r²SCAN+rVV10 run on ordered W₁.₅Mo₀.₅Cr (110) in P4/mmm, 8.6 Å thick film finished: work function φ = 4.9 eV